Computed values

Within WC, YZrN₂ in P4/mmm is found to have a density of states within about 0.2 eV of the Fermi level of 0.232 states/eV per atom and a mean Fermi velocity of 8.703 10⁵ m/s.
Within GGA-PBEsol, AgAl₆ in R-3m is found to have a density of states within about 0.2 eV of the Fermi level of 0.379 states/eV per atom, a shear modulus (Hill average) of 31.09 GPa, a Young's modulus (Hill average) of 83.60 GPa, an elastic constant C11 of 123.2 GPa, an elastic constant C12 of 67.38 GPa and an elastic constant C13 of 72.89 GPa.
Within r²SCAN, the (1 0 0) surface of PdCu₃ in I4/mmm (film 5.5 angstroms in thickness) is found to have a density of states within about 0.2 eV of the Fermi level of 0.270 states/eV per atom.
Within BLYP, the (101) surface of Nb2Co2In in P4/mbm (4.2 Å film) is found to have a density of states within about 0.2 eV of the Fermi level of 0.983 states/eV per atom.
The (11-20) surface of PtAgBi₂ in P-3m1 (film 8.9 angstroms in thickness) was studied in HSE, where its density of states within about 0.2 eV of the Fermi level equals 0.358 states/eV per atom.
BaSr2Mg2In2 in R-3m was studied in r²SCAN-L, where its density of states within about 0.2 eV of the Fermi level equals 0.490 states/eV per atom.
Within N12, the (1 0 0) surface of TiNb₄ in C2/m (film 13.4 angstroms in thickness) is found to have a density of states within about 0.2 eV of the Fermi level of 1.444 states/eV per atom.
Within HSE, a nanosheet of WOF₃ in Cmcm (1-layer) is found to have a density of states within about 0.2 eV of the Fermi level of 0.458 states/eV per atom.